First-principles data

Na3BaCa2BiSb2 in Amm2 was studied in r2SCAN+rVV10, where its conduction-band effective mass along c equals 0.37 m0, its electron effective mass along the a axis equals 0.42 m0 and its electron effective mass along b equals 0.74 m0.
Within r2SCAN, VW₈ in I4/mmm, no. 139 is found to have an average partial charge on vanadium by Bader partitioning of 0.86 e and an average partial charge on tungsten by Bader partitioning of -0.11 e.